When the band of the antisymmetric Hf-O stretch of OH bonded to Hf (one mode per cell) at the reacting site before the step Hf-O-H* + Ti(OMe)4 → Hf-O-Ti(OMe)3* + MeOH (earlier: HfCl4 binds at O-H and loses Cl as HCl, then H2O replaces the grafted group's Cl with OH, releasing HCl (three times)) on (101) surface of α-cristobalite SiO2 with 4.9 Q³ silanols/nm² (1.6 nm² surface cell) is calculated with DFT-PBEsol, the bond length averaged over the stretching bonds is 2.040 Å.